Computed values

DFT-r2SCAN run on Zr3Ni2Zn3 (space group P-62m) finished: optical absorption per unit volume of a small spherical particle in water between 400 and 700 nm = 15 μm²/μm³, optical absorption per unit volume of a small spherical particle in water between 700 and 1350 nm = 4.5 μm²/μm³
DFT-r2SCAN run on Sc2RhSn (space group P4/mmm, #123) finished: optical absorption per unit volume of a small spherical particle in water between 400 and 700 nm = 14 μm²/μm³, optical absorption per unit volume of a small spherical particle in water between 700 and 1350 nm = 4.1 μm²/μm³
DFT-r2SCAN run on TaMo2 (space group P-3m1, #164) finished: optical absorption per unit volume of a small spherical particle in water between 400 and 700 nm = 11 μm²/μm³, optical absorption per unit volume of a small spherical particle in water between 700 and 1350 nm = 3.9 μm²/μm³
DFT-r2SCAN run on fluorite-type AmO2 finished: optical absorption per unit volume of a small spherical particle in water between 400 and 700 nm = 9.2 μm²/μm³, optical absorption per unit volume of a small spherical particle in water between 700 and 1350 nm = 25 μm²/μm³